Computed values

* the reaction Ru(tmm)(CO)3* → Ru(CH2C(CH)CH2)(CO)3* + H* on Ru(0001), tmm: trimethylenemethane: harmonic transition-state theory on optB88-vdW//rev-vdW-DF2 (remark: the same calculation in rev-vdW-DF2 missed its lab check on barriers) log10 of the forward rate constant in s⁻¹ at 200 °C 8.8, log10 of the forward rate constant in s⁻¹ at 300 °C 9.5, log10 of the forward rate constant in s⁻¹ at 400 °C 10.0, log10 of the reactive sticking probability at 300 °C 0.0
* the reaction NH3* → NH2* + H* on Mo(110) precovered with 12.5 CO per nm², 1.12 nm² cell: harmonic transition-state theory on optB88-vdW//rev-vdW-DF2 (remark: the same calculation in rev-vdW-DF2 missed its lab check on clean surfaces' barriers) log10 of the forward rate constant in s⁻¹ at 200 °C 1.5, log10 of the forward rate constant in s⁻¹ at 300 °C 3.5, log10 of the forward rate constant in s⁻¹ at 400 °C 4.9